Simulation summary

compound & space group & method & incompressibility [GPa] \\
\hline
Pd$_{3}$P (palladium phosphide) & Pnma, no. 62 & r2SCAN & 161 \\
Ag$_{3}$BiTe$_{3}$ (silver bismuth telluride) & R-3, no. 148 & r2SCAN & 34 \\
La4Re6O19 & I23 & r2SCAN & 134 \\
intermetallic Mn$_{2}$Al$_{13}$ & P-1, no. 2 & r2SCAN & 86 \\
YNiBC & P4/nmm, no. 129 & r2SCAN & 169 \\
WGe$_{63}$ (tungsten germanide) & P-43m, no. 215 & r2SCAN & 72 \\
Ca2Cu & Pnma & r2SCAN+rVV10 & 26 \\
Ca3Te2Se & P-3m1 & r2SCAN+rVV10 & 45 \\
intermetallic MnCo$_{5}$Ga$_{2}$ & R-3m, no. 166 & r2SCAN & 193 \\
Hf$_{2}$N (hafnium nitride) & Pnnm, no. 58 & r2SCAN & 200 \\
intermetallic Y$_{3}$Ni$_{6}$Pb$_{5}$ & Immm, no. 71 & r2SCAN & 95 \\
Be$_{8}$PbSi$_{8}$Sb$_{15}$ & C2, no. 5 & PBEsol & 61 \\